r2SCAN meta-GGA predicts that the nitrogen-sulfur pair (Nᵢ–S_N) in w-aluminum nitride (most stable geometry for each charge state) (remark: not checked against measurements) has a relaxation volume (charge 0) of 19.0 Å³, a slope of the formation energy with tensile biaxial strain in the (001) plane (charge 0) of -421 meV/%, a slope of the formation energy with tensile strain under uniaxial stress along [100] (charge 0, minimum over orientations) of -182 meV/% and a slope of the formation energy with tensile strain under uniaxial stress along [100] (charge 0, maximum over orientations) of -86 meV/%. LAK on r2SCAN geometries predicts that an O atom (bonded to 2 In and 1 Ga at 1.84 to 2.18 Å) in a-InGaZnO (In:Ga:Zn = 2:3:1) (defect-free, melt-quenched sample 8) (remark: such values missed their lab check; a learned potential made the glass) has a quadrupole coupling C_Q of ¹⁷O of 4.52 MHz. r2SCAN+rVV10 gives the removal of one surface atom as H2O(g) on initially bare amorphous InGaZnO4, after adsorbing 12.0 HCl per nm² (1.16 nm² cell) (remark: not checked against measurements; a rebuilt layer, which a real surface needn't reach; an upper bound; one patch of a glass that a learned potential made) a removal energy (at the easiest site found, with any ligands taken from the surface) of 1.08 eV. HSE06 ΔSCF on r2SCAN+rVV10 geometries gives an O atom (in C5MoO5; bonded to C; one of 5 alike) of reacted Mo(CO)6 (split into C5MoO5 (on Ge and Si) and CO (on Si)) on bare Si₀.₅Ge₀.₅(100) in the p(2×2) buckled-dimer reconstruction (surface coverage 0.82 nm⁻²) (remark: its lab check passed, but had no case like this; one random arrangement of the alloy; other products may be lower; less sure, as electrons probably drifted into a level that the hole pulls down) a core-level O 1s binding energy (from the vacuum level of the adsorbate-free surface, calibrated to one measured line) of 537.92 eV. RPA@PBEsol//r2SCAN+rVV10 predicts that the reaction HF(g) → HF(surface, split or whole) on HF-adsorbed rutile GeO₂(110) (surface density 2.8 HF nm⁻², no preadsorbed species) (1.07 nm² slab cell) (remark: not checked against measurements; sensitive to the slab's thickness) has a mean reaction energy (from zero up to this coverage) of -1.67 eV. HSE06 hybrid DFT predicts that Si on Zr's site next to interstitial O in monoclinic ZrO2 (P21/c) (charge -1, spin 1/2, about C1 symmetry) (remark: this charge is never the stable one) has a net spin on all the O atoms of 1.01 electrons, a net spin on all the Si atoms of 0.01 electrons and a net spin on all the Zr atoms of -0.02 electrons. ωB97M-V//r2SCAN+rVV10 with a CCSD(T) cluster correction predicts that the ligand transfer F* + SnCl4 → Cl* + SnFCl3, which hands Cl to a top Si atom (originally bonded to 3 O and 1 F) on amorphous SiO2 with 4.1 F per nm² (1.45 nm² cell) (remark: r2SCAN+rVV10 missed its lab check on barriers; one patch of a glass that a learned potential made; the surface is metastable, as it has a lower form) has an activation barrier (from the adsorbed state) of 1.80 eV, a transition-state energy (relative to the separated reactants) of 1.20 eV, a reverse barrier (from the adsorbed products) of 0.56 eV and an overall barrier (largest rise from any state to a later one, desorption included) of 1.80 eV. r2SCAN+rVV10//rev-vdW-DF2 predicts that the reaction Ru(CH2CHCH2)2(cod)* → Ru(CH2CHCH2)2* + cod* on Ru(0001) precovered with 1.9 CH2CHCH2 per nm² (1.59 nm² cell, cod: 1,5-cyclooctadiene) (remark: the same calculation in rev-vdW-DF2 missed its lab check on clean surfaces' barriers; DFT didn't follow the whole path; the saddle is mainly another motion than the bond's breaking) has an activation barrier from the adsorbed reactant of 1.83 eV and an energy of the transition state relative to the gas-phase reactant of 0.22 eV. r2SCAN on r2SCAN+rVV10 geometries predicts that the reaction Si-N + H2 → Si-H + H-N of one molecule with one Si-N bond in amorphous Si4O5N2 (at one 1.8 Å bond picked for a low transition state, with the attacked Si bonded to 3 N and 1 O, and the leaving N to 3 Si at angles of 88° and 129° to the bond) (remark: not checked against measurements; a learned potential made the glass) has an energy of the molecule beside the bond before it reacts (relative to the free gas and the empty glass) of -0.03 eV. r2SCAN+rVV10 predicts that the reaction Ge-Ge + CH3OH → Ge-OCH3 + H-Ge of one molecule with one Ge-Ge bond in amorphous GeSe (mean over 3 typical bonds) (remark: barely checked against measurements; a learned potential made the glass; probably about 0.2 eV too low, to judge by coupled cluster on molecules; many such bonds gave no path; at some sites the attacked bond doesn't fully break) has an activation barrier (from the molecule's lowest state beside the bond) of 2.02 eV. BEEF-vdW on rev-vdW-DF2 geometries gives an ordered monolayer of the thiol C6H5F9S (R-SH → RS* + ½ H2, R = 1H,1H,2H,2H-perfluorohexyl) on unmodified platinum (111) (remark: this kind of calculation missed its lab check) a packing density with the lowest energy per molecule (out of 2.5, 3 and 3.75) of 2.50 molecules/nm². PBEsol + Landauer transport gives the Co-decorated Σ3(111)/[11̄0] coherent twin GB in fcc-Ir (taking the place of iridium atoms, 5.21 solute atoms per square nanometre) (remark: the same calculation in r2SCAN missed its lab check on pure metals' clean boundaries; what a magnetic solute adds depends strongly on the functional; may not be converged) a specific resistance added to the clean boundary's of 0.152 fΩ m², a specific resistance of 0.248 fΩ m², a mean electron reflection probability of 32.2 % and a Landauer conductance per area of 1.298 ×10¹⁵ S/m². PBEsol ΔSCF on r2SCAN+rVV10 geometries gives a C atom (in C3H7O; bonded to 3 H and C; C-C 1.53 Å) of reacted iPrOH (split into C3H7O (on Ga) and H (on N)) on GaN(101̄0) (clean surface) (surface coverage 1.01 nm⁻²) (remark: its lab check passed, but had no case like this; other products may be lower) a core-level C 1s binding energy (from the vacuum level of the adsorbate-free surface, calibrated to one measured line) of 289.30 eV. ωB97X-D3(BJ) predicts that the gas-phase protolysis SnHCl3 + H2 → SnH2Cl2 + HCl has a Sn-Cl distance (reacting bond in the first reactant) of 2.29 Å, a Sn-Cl Mayer bond order (reacting bond in the first reactant) of 1.01, a Hirshfeld charge on the Sn in the first reactant of 0.55 e, a H-H distance (reacting bond in the second reactant) of 0.76 Å and a H-H Mayer bond order (reacting bond in the second reactant) of 1.00. DFT (PBEsol) predicts that F randomly substituted for Al in aluminum (Al) (No. 225) (concentration of 12.0 per 100 host sites) (remark: the lattice partly rebuilt itself on relaxing) has a typical distance from F to the nearest F of 2.50 Å, a typical distance from F to the nearest Al of 1.86 Å and a typical distance from Al to the nearest Al of 2.75 Å. RPBE//rev-vdW-DF2 predicts that the reaction cyclo[CCHCHCHCHCH]* → cyclo[CCCHCHCHCH]* + H* on Ru/Si-terminated CsCl-type RuSi(110) precovered with 12.3 Si per nm² (slab cell with a surface area of 0.97 nm²) (remark: the barrier may be too high, as the path starts above the reactants' lowest state; the surface itself rearranges) has a reverse activation barrier from the separately adsorbed products of 1.25 eV and an energy of the transition state less that on the clean surface, both relative to the gas of -0.25 eV. PBEsol on HSE06 geometries gives C on O's site next to Ge on Al's site in α-Al2O3 (R-3c) (charge +1, spin 1, about C1 symmetry, nucleus: Al with 5 O at 1.79 to 1.99 Å and 1 C at 2.19 Å, 2.19 Å from the atom with the most spin) a net spin on the atom (in its Voronoi cell) of 0.063 electrons. PBEsol on r2SCAN geometries gives gallium incorporated on the tantalum sublattice (Ga_Ta) in tantalum mononitride (TaN) (No. 187) (remark: not checked against measurements) a solution energy (against bulk Ga and bulk Ta) of 3.99 eV. binary-encounter-Bethe (BEB) theory on G0W0 levels//ωB97X-D3(BJ) predicts that gaseous CF3OCF3 (name: bis(trifluoromethyl) ether) (remark: this method missed its lab check) has a peak total electron-impact ionization cross section of 10.9 Å². r2SCAN meta-GGA gives chromium incorporated on the lanthanum sublattice (Cr_La) in hexagonal lanthana (No. 164) (net magnetization 3 μB (q = 0), 4 μB (q = -1)) (remark: the host also self-traps holes; such energies were too low in their lab check) a vertical emission energy if radiative (hole capture at charge -1) of 0.92 eV and a vertical photoionization energy (hole release from charge 0) of 4.09 eV. r2SCAN + harmonic transition-state theory gives Si DB with Si_2O backbonding near the Al₂O₃/Si(001) interface (0.6 Å into the Si from interface 1, the upper (001) face of Si against Al2O3, total charge 0, reaction: Si-H → bare Si + H on a nearby anion) (remark: one path at one site in one model; only H's modes are counted; no tunnelling; the same calculation in HSE06 missed its lab check) a kinetic isotope effect on the forward rate, hydrogen over deuterium (at 125 °C) of 2.1 and a kinetic isotope effect on the forward rate, hydrogen over deuterium (at 400 °C) of 1.7. DFT (PBEsol) gives a single Sn atom adsorbed on Zn(0001) (remark: the same calculation in r2SCAN+rVV10 missed its lab check on barriers) a hopping diffusion barrier in the easiest direction of 0.066 eV. r2SCAN meta-GGA predicts that an O atom (bonded to 1 In and 2 Ga; 3.34 Å from the defect) (the higher in coupling of 2 such) at an O vacancy (charge 0; the missing O was bonded to 3 In and 1 Ga; nearest metals In at 1.7 Å, Ga at 2.1 Å, In at 2.3 Å, In at 2.4 Å and Ga at 3.0 Å) in non-crystalline In-Ga oxide of metal composition In:Ga = 1:2 (remark: such values missed their lab check; a learned potential made the glass) has a quadrupole coupling C_Q of ¹⁷O of -2.55 MHz and a field-gradient asymmetry η of 0.85. rev-vdW-DF2//r2SCAN+rVV10 predicts that the reaction Ba(OCH3)* + F* → Ba vacancy + BaF(OCH3)(g) at a top Ba atom (originally bonded to 7 F) on BaF₂(111) surface (1.48 nm² slab cell) (remark: not checked against measurements) has a desorption energy of the etch product of 5.37 eV.